First-principles data

Calculations on AsS₃Y₄ (No. 139) with r2SCAN, from the optical spectrum yield a Drude plasma energy ħω_p of 5.71 eV.
Calculations on In₂SbTe (No. 166) with r2SCAN+rVV10, from the optical spectrum yield a Drude plasma energy ħω_p of 5.63 eV.